Formula & System & Method & Ti-F distance of the newly formed bond in the product [Å] \\
\hline
hydroxylated anatase TiO2(001), with 4.7 terminal OH per nm² & etch step *Ti + *OH + HF(g) + NH3(g) → *Ti-F + H2O(g) + NH3(g) (HF turning OH into H2O, with NH3 as the proton's relay), 1.28 nm² cell & r²SCAN+rVV10 & 1.80 \\